When a free-standing (110) film of 6 cation layers cut from tetragonal (P42/nmc) Hf0.5Zr0.5O2 (indexed on a 3.6 × 3.6 × 5.2 Å cell, Hf and Zr in alternate planes, with 2 HF taken up on each face per 26 Å² cell) is calculated with HSE06 on r2SCAN+rVV10 geometries (remark: not checked against measurements; the bare film is only metastable; it may have no barrier to the lower form; only metastable), the average adsorption energy E_ads per HF molecule, referenced to the clean slab (negative if favourable) is -2.252 eV.
We ran LDA on r2SCAN+rVV10 geometries on a vacuum-separated HfO2 (011) slab containing 8 cation planes and constructed from the non-centrosymmetric orthorhombic structure (space group Pca2_1) (polar axis [001], adsorbates: Cl⁻ (positive face) and H⁺ (negative face), 1 each per 37 Å²) (remark: not checked against measurements; the bare film is only metastable) and found that its formation energy per pair of surface charges from the clean film and HCl (negative when energetically favoured) is -3.423 eV.
We ran HSE06 on r2SCAN+rVV10 geometries on a T-phase (P42/nmc) ZrO2 (110) film with 6 layers of metal ions and vacuum on both sides (4 adsorbed H2O per face per 26 Å² surface unit cell, indices based on a 3.6 × 3.6 × 5.2 Å unit cell) (remark: the same calculation in r2SCAN+rVV10 missed its lab check; the bare film is only metastable) and found that its average adsorption energy E_ads per H2O molecule, referenced to the clean slab (negative if favourable) is -1.054 eV.